DFT results

Crystal & Symmetry & Theory & Result \\
\hline
monoclinic BaZrSi$_2$O$_7$ & P2$_1$/c & DFT-r2SCAN & rms displacement at 298 K (Si, a) 0.065 Å; rms displacement at 298 K (Si, b) 0.070 Å; rms displacement at 298 K (Si, c) 0.066 Å; rms displacement at 298 K (O, a) 0.093 Å; rms displacement at 298 K (O, b) 0.091 Å; rms displacement at 298 K (O, c) 0.090 Å \\
hcp Sc & P63/mmc & DFT-r2SCAN & rms displacement at 298 K (Sc, c) 0.094 Å; rms displacement at 298 K (Sc, perpendicular to c) 0.090 Å \\
MgCoGe & P4/nmm & DFT-r2SCAN & rms displacement at 298 K (Mg, c) 0.087 Å; rms displacement at 298 K (Mg, perpendicular to c) 0.091 Å; rms displacement at 298 K (Co, c) 0.078 Å; rms displacement at 298 K (Co, perpendicular to c) 0.069 Å; rms displacement at 298 K (Ge, c) 0.082 Å; rms displacement at 298 K (Ge, perpendicular to c) 0.071 Å \\
tetragonal CeFeGe$_3$ & I4mm & DFT-r2SCAN & rms displacement at 298 K (Ce, c) 0.083 Å; rms displacement at 298 K (Ce, perpendicular to c) 0.084 Å; rms displacement at 298 K (Fe, c) 0.072 Å; rms displacement at 298 K (Fe, perpendicular to c) 0.071 Å; rms displacement at 298 K (Ge, c) 0.085 Å; rms displacement at 298 K (Ge, perpendicular to c) 0.089 Å \\
cerussite (PbCO3) & Pnma & DFT-r2SCAN & rms displacement at 298 K (O, a) 0.146 Å; rms displacement at 298 K (O, b) 0.128 Å; rms displacement at 298 K (O, c) 0.132 Å \\
monoclinic Cs$_2$UO$_2$Br$_4$ & P2$_1$/c & r2SCAN+rVV10 & rms displacement at 298 K (Cs, a) 0.179 Å; rms displacement at 298 K (Cs, b) 0.187 Å; rms displacement at 298 K (Cs, c) 0.164 Å; rms displacement at 298 K (U, a) 0.146 Å; rms displacement at 298 K (U, b) 0.149 Å; rms displacement at 298 K (U, c) 0.133 Å \\
triclinic MgTiO$_3$ & P$\bar{1}$ & DFT-r2SCAN & rms displacement at 298 K (O, a) 0.085 Å; rms displacement at 298 K (O, b) 0.091 Å; rms displacement at 298 K (O, c) 0.100 Å \\
monoclinic CaFeF$_4$ & C2/c & r2SCAN+U & rms displacement at 298 K (F, a) 0.105 Å; rms displacement at 298 K (F, b) 0.109 Å; rms displacement at 298 K (F, c) 0.111 Å \\
trigonal Ga$_4$V$_2$O$_9$ & P$\bar{3}$c1 & r2SCAN+U & rms displacement at 298 K (Ga, c) 0.066 Å; rms displacement at 298 K (Ga, perpendicular to c) 0.063 Å; rms displacement at 298 K (V, c) 0.059 Å; rms displacement at 298 K (V, perpendicular to c) 0.062 Å; rms displacement at 298 K (O, c) 0.074 Å; rms displacement at 298 K (O, perpendicular to c) 0.071 Å \\
CuAl2Cr3S8 & R3m & DFT-r2SCAN & rms displacement at 298 K (S, c) 0.076 Å; rms displacement at 298 K (S, perpendicular to c) 0.076 Å \\
α-MgCl$_2$ & - & r2SCAN+rVV10 & rms displacement at 298 K (Mg, c) 0.152 Å; rms displacement at 298 K (Mg, perpendicular to c) 0.107 Å; rms displacement at 298 K (Cl, c) 0.131 Å; rms displacement at 298 K (Cl, perpendicular to c) 0.115 Å \\
hexagonal TaN & P$\bar{6}$2m & DFT-r2SCAN & rms displacement at 298 K (Ta, c) 0.040 Å; rms displacement at 298 K (Ta, perpendicular to c) 0.043 Å; rms displacement at 298 K (N, c) 0.054 Å; rms displacement at 298 K (N, perpendicular to c) 0.054 Å \\
SD-Li$_2$PO$_2$N & - & DFT-r2SCAN & rms displacement at 298 K (Li, a) 0.099 Å; rms displacement at 298 K (Li, b) 0.097 Å; rms displacement at 298 K (Li, c) 0.108 Å; rms displacement at 298 K (P, a) 0.065 Å; rms displacement at 298 K (P, b) 0.060 Å; rms displacement at 298 K (P, c) 0.056 Å \\
MnSc2SnO6 & R3 & r2SCAN+U & rms displacement at 298 K (Mn, c) 0.085 Å; rms displacement at 298 K (Mn, perpendicular to c) 0.074 Å; rms displacement at 298 K (Sc, c) 0.068 Å; rms displacement at 298 K (Sc, perpendicular to c) 0.065 Å; rms displacement at 298 K (Sn, c) 0.062 Å; rms displacement at 298 K (Sn, perpendicular to c) 0.058 Å \\
triclinic KNd(SO$_4$)$_2$ & P$\bar{1}$ & DFT-r2SCAN & rms displacement at 298 K (S, a) 0.087 Å; rms displacement at 298 K (S, b) 0.086 Å; rms displacement at 298 K (S, c) 0.098 Å; rms displacement at 298 K (O, a) 0.118 Å; rms displacement at 298 K (O, b) 0.116 Å; rms displacement at 298 K (O, c) 0.127 Å \\
K3V(O2)4 & I-42m & DFT-r2SCAN & rms displacement at 298 K (K, c) 0.221 Å; rms displacement at 298 K (K, perpendicular to c) 0.131 Å; rms displacement at 298 K (V, c) 0.095 Å; rms displacement at 298 K (V, perpendicular to c) 0.092 Å; rms displacement at 298 K (O, c) 0.133 Å; rms displacement at 298 K (O, perpendicular to c) 0.132 Å \\
DyTaO4 & C2/c & DFT-r2SCAN & rms displacement at 298 K (O, a) 0.077 Å; rms displacement at 298 K (O, b) 0.075 Å; rms displacement at 298 K (O, c) 0.077 Å \\
rhombohedral Sr$_3$N$_2$ & R$\bar{3}$ & DFT-r2SCAN & rms displacement at 298 K (Sr, c) 0.102 Å; rms displacement at 298 K (Sr, perpendicular to c) 0.093 Å; rms displacement at 298 K (N, c) 0.116 Å; rms displacement at 298 K (N, perpendicular to c) 0.104 Å \\
Mg4As2O & I4/mmm & DFT-r2SCAN & rms displacement at 298 K (Mg, c) 0.105 Å; rms displacement at 298 K (Mg, perpendicular to c) 0.108 Å; rms displacement at 298 K (As, c) 0.077 Å; rms displacement at 298 K (As, perpendicular to c) 0.086 Å; rms displacement at 298 K (O, c) 0.153 Å; rms displacement at 298 K (O, perpendicular to c) 0.071 Å \\
tetragonal Al$_2$BiAs & I$\bar{4}$2d & r2SCAN+rVV10 & rms displacement at 298 K (Al, c) 0.104 Å; rms displacement at 298 K (Al, perpendicular to c) 0.104 Å; rms displacement at 298 K (Bi, c) 0.102 Å; rms displacement at 298 K (Bi, perpendicular to c) 0.098 Å; rms displacement at 298 K (As, c) 0.092 Å; rms displacement at 298 K (As, perpendicular to c) 0.095 Å \\
monoclinic Cs$_2$UO$_2$Cl$_4$ & C2/m & r2SCAN+rVV10 & rms displacement at 298 K (O, a) 0.166 Å; rms displacement at 298 K (O, b) 0.220 Å; rms displacement at 298 K (O, c) 0.171 Å; rms displacement at 298 K (Cl, a) 0.169 Å; rms displacement at 298 K (Cl, b) 0.165 Å; rms displacement at 298 K (Cl, c) 0.174 Å \\
monoclinic CuSc$_2$B$_4$O$_{10}$ & P2$_1$/c & DFT-r2SCAN & rms displacement at 298 K (Cu, a) 0.057 Å; rms displacement at 298 K (Cu, b) 0.083 Å; rms displacement at 298 K (Cu, c) 0.055 Å; rms displacement at 298 K (Sc, a) 0.067 Å; rms displacement at 298 K (Sc, b) 0.064 Å; rms displacement at 298 K (Sc, c) 0.059 Å \\
monoclinic AgZnNi$_2$F$_8$ & C2/m & r2SCAN+U & rms displacement at 298 K (Ag, a) 0.098 Å; rms displacement at 298 K (Ag, b) 0.084 Å; rms displacement at 298 K (Ag, c) 0.077 Å; rms displacement at 298 K (Zn, a) 0.091 Å; rms displacement at 298 K (Zn, b) 0.088 Å; rms displacement at 298 K (Zn, c) 0.082 Å \\
triclinic ZnAl$_2$Te$_2$Se$_2$ & P1 & r2SCAN+rVV10 & rms displacement at 298 K (Te, a) 0.106 Å; rms displacement at 298 K (Te, b) 0.101 Å; rms displacement at 298 K (Te, c) 0.104 Å; rms displacement at 298 K (Se, a) 0.103 Å; rms displacement at 298 K (Se, b) 0.106 Å; rms displacement at 298 K (Se, c) 0.098 Å \\
trigonal LaPdSbO$_6$ & P312 & DFT-r2SCAN & rms displacement at 298 K (La, c) 0.066 Å; rms displacement at 298 K (La, perpendicular to c) 0.082 Å; rms displacement at 298 K (Pd, c) 0.069 Å; rms displacement at 298 K (Pd, perpendicular to c) 0.056 Å; rms displacement at 298 K (Sb, c) 0.070 Å; rms displacement at 298 K (Sb, perpendicular to c) 0.059 Å \\
YAuSnS3 & Pnma & DFT-r2SCAN & rms displacement at 298 K (Sn, a) 0.120 Å; rms displacement at 298 K (Sn, b) 0.116 Å; rms displacement at 298 K (Sn, c) 0.123 Å; rms displacement at 298 K (S, a) 0.110 Å; rms displacement at 298 K (S, b) 0.105 Å; rms displacement at 298 K (S, c) 0.099 Å \\
BaNiC2 & Amm2 & DFT-r2SCAN & rms displacement at 298 K (C, a) 0.096 Å; rms displacement at 298 K (C, b) 0.068 Å; rms displacement at 298 K (C, c) 0.079 Å \\
tetragonal Li$_2$BeSiS$_4$ & I$\bar{4}$ & DFT-r2SCAN & rms displacement at 298 K (S, c) 0.103 Å; rms displacement at 298 K (S, perpendicular to c) 0.094 Å \\
orthorhombic Ba$_3$Al$_2$N$_4$ & Pnna & DFT-r2SCAN & rms displacement at 298 K (Ba, a) 0.097 Å; rms displacement at 298 K (Ba, b) 0.106 Å; rms displacement at 298 K (Ba, c) 0.098 Å; rms displacement at 298 K (Al, a) 0.079 Å; rms displacement at 298 K (Al, b) 0.071 Å; rms displacement at 298 K (Al, c) 0.079 Å \\
orthorhombic AgCoPdO$_4$ & Imma & r2SCAN+U & rms displacement at 298 K (Pd, a) 0.062 Å; rms displacement at 298 K (Pd, b) 0.057 Å; rms displacement at 298 K (Pd, c) 0.059 Å; rms displacement at 298 K (O, a) 0.074 Å; rms displacement at 298 K (O, b) 0.073 Å; rms displacement at 298 K (O, c) 0.074 Å \\
MgSeO3 & Pnma & DFT-r2SCAN & rms displacement at 298 K (Mg, a) 0.082 Å; rms displacement at 298 K (Mg, b) 0.079 Å; rms displacement at 298 K (Mg, c) 0.081 Å; rms displacement at 298 K (Se, a) 0.065 Å; rms displacement at 298 K (Se, b) 0.071 Å; rms displacement at 298 K (Se, c) 0.063 Å \\
hexagonal LaZnAl$_{11}$O$_{19}$ & P6$_3$mc & DFT-r2SCAN & rms displacement at 298 K (La, c) 0.069 Å; rms displacement at 298 K (La, perpendicular to c) 0.074 Å; rms displacement at 298 K (Zn, c) 0.065 Å; rms displacement at 298 K (Zn, perpendicular to c) 0.060 Å; rms displacement at 298 K (Al, c) 0.060 Å; rms displacement at 298 K (Al, perpendicular to c) 0.055 Å \\